Simulation summary

compound; symmetry; functional; result; observed
Sr2MgRuO6; R-3; hybrid DFT (HSE06); calculated smallest direct gap 1.16 eV; -
γ-Si3N4; Fd-3m; GW (G0W0 from r2SCAN); "calculated smallest direct gap 5.51 eV; renormalisation factor Z at the valence-band maximum 0.82; quasiparticle weight at the conduction band minimum 0.85"; band gap = 4.8 eV (c (cubic))
Hg2SnF6; P-1; hybrid DFT (HSE06); "calculated smallest direct gap 3.84 eV; calculated energy gap including spin-orbit interaction 3.38 eV; calculated SOC-corrected minimum direct gap 3.83 eV"; -
KYP4O12; C2/c; hybrid DFT (HSE06); "calculated smallest direct gap 7.48 eV; calculated energy gap including spin-orbit interaction 7.48 eV"; -
Sc2In3PuTe6; C2/m; hybrid DFT (HSE06); calculated smallest direct gap 0.40 eV; -
BaVF6; C2/m; hybrid DFT (HSE06); calculated smallest direct gap 3.33 eV; -
Y(SO4)(OH); P21/c; hybrid DFT (HSE06); "calculated smallest direct gap 7.56 eV; calculated energy gap including spin-orbit interaction 7.56 eV"; -
TlMnVF6; C2; hybrid DFT (HSE06); "calculated smallest direct gap 3.50 eV; calculated energy gap including spin-orbit interaction 3.49 eV"; -